DFT results

- Ag12In3Au (Fmm2): HSE06 hybrid DFT computed bandgap energy 0.00 eV
- Mo7Nb (P4/mmm, No. 123), at 5 GPa: MS0 computed bandgap energy 0.00 eV
- C9H5N (P-1, No. 2), (001) in-plane biaxial strain of +1.5%, no out-of-plane cell relaxation: HSE06+D3(BJ) computed bandgap energy 3.84 eV
- TaFePb2O6 (Pmm2, No. 25), +1% [001] uniaxial strain: HSE12s (remark: not the ground state) computed bandgap energy 2.93 eV
- Sn2Pb4S3Se3 (Cm, No. 8): HSE06@PBE (remark: doubtful: the gap is so narrow that the bands may be crossed or inverted) computed bandgap energy 0.14 eV
- HfAg2Cs2Se4 (C222, No. 21): HSE06 hybrid DFT computed bandgap energy 2.73 eV
- Sn2Co4CuMn (P4/mmm, No. 123), (001) plane strained biaxially by +0.75%: PBEsol+DMFT computed bandgap energy 0.00 eV
- Rb2CsI3Br6 (C2/m, No. 12): HSE06 hybrid DFT computed bandgap energy 2.98 eV
- In3AlGaPAs4 (C2), -1.5% biaxial strain in the (100) plane: HSE06 hybrid DFT computed bandgap energy 1.19 eV
- C14H18Br2At2N2 (P-1, No. 2), +0.75% [100] uniaxial strain: HSE06 hybrid DFT computed bandgap energy 3.53 eV
- Cu4Ni (P42/m, No. 84), at 12 GPa: HSE06 hybrid DFT computed bandgap energy 0.00 eV [observed: Cu0.8Ni0.2 (alloy) at ambient pressure: band gap 0 eV (metallic, no gap)]
- InSH (Pm), +2% uniaxial strain along [001]: TPSSh computed bandgap energy 2.37 eV
- Pt4ScMgSi2 (Amm2, No. 38): HSE06 hybrid DFT computed bandgap energy 0.00 eV
- Al2GaInBAs5 (Cm, No. 8): HSE06 hybrid DFT computed bandgap energy 1.18 eV
- MgCd3O4 (Cmmm), Imma order: PBEsol+D3(BJ) computed bandgap energy 0.00 eV
- PbClI (C2/m, No. 12): DFT-LDA computed bandgap energy 2.30 eV
- Cs2GeCl5Br (I4mm, No. 107), +3% [001] uniaxial strain: DFT (PBEsol) computed bandgap energy 1.75 eV
- Ga3Zn3Hf (R-3m, No. 166), (0001) plane strained biaxially by -1.5%: HSE06 hybrid DFT computed bandgap energy 0.00 eV
- Al4Si3GeO14 (R-3m, No. 166): HSE06 hybrid DFT computed bandgap energy 4.41 eV
- C6H8O4 (P1, No. 1), at 3 GPa: PBEsol+D3(BJ) (remark: doubtful: the cell's symmetry or starting geometry may have kept it from a lower structure) computed bandgap energy 2.95 eV
- RhFeLa2O6 (R-3, No. 148): DFT-LDA computed bandgap energy 0.00 eV
- C7H3F2N (P21/m, No. 11), at 1.5 GPa: HSE06+D3 computed bandgap energy 4.33 eV
- tetragonal zircon VBiO4: HSEsol computed bandgap energy 3.80 eV
- AlHgZr2 (P4/mmm, No. 123): HSE06 hybrid DFT computed bandgap energy 0.00 eV
- RuZr2Ge2 (P4/mbm, No. 127): HSE12 computed bandgap energy 0.00 eV
- C10H6Br2AgI4N2 (P-1, No. 2), at 3 GPa: HSE06+D3(BJ) computed bandgap energy 0.00 eV
- CuNiCo (P3m1, No. 156), at 12 GPa: DFT (PBEsol) computed bandgap energy 0.00 eV
- P2S3 (P21/c, No. 14): r2SCAN meta-GGA computed bandgap energy 2.48 eV
- SnSeO (P31, No. 144), (0001) plane strained biaxially by +1%: HSE06 hybrid DFT computed bandgap energy 2.05 eV
- MnSrSeO6 (P312, No. 149): HSE06 hybrid DFT computed bandgap energy 3.31 eV
- Ni3MnS4 (P-43m, No. 215), at the lattice parameters of ZnNi3S4: DFT (PBEsol) computed bandgap energy 0.00 eV
- MoLiK2O3F3 (R3, No. 146): HSE12 computed bandgap energy 6.09 eV